First-principles data

HISS + transition-state theory with r²SCAN prefactors run on V_O-2H complex in a-GaZnO with Ga:Zn = 5:1, mean value over the sites (remark: a learned potential made the glass; not checked against measurements) finished: log10 of the lowest-barrier reaction rate (per second) from two H on metals to H2 at 100 °C in charge state 0 = -7.8, log10 of the lowest-barrier reaction rate (per second) from two H on metals to H2 at 250 °C in charge state 0 = -1.8, log10 of the lowest-barrier reaction rate (per second) from two H on metals to H2 at 400 °C in charge state 0 = 1.5